Simulation summary

[DD-PBE0] N substitution for O at the (100) twin boundary in m-HfO2, charge state -1, one solute atom per 1.10 nm² (remark: not checked against measurements; no finite-size charge correction): segregation energy at the most stable site, relative to a substitutional site in bulk HfO2 (negative = favorable segregation) = -0.05 eV